1. rhombohedral Na<sub>2</sub>TaNbO<sub>6</sub> (R3): DFT-r2SCAN conduction-band effective mass 0.75 m₀
2. monoclinic BaSrHfZrO<sub>6</sub> (P2/m), under 4 GPa pressure: DFT-PBE conduction-band effective mass 0.52 m₀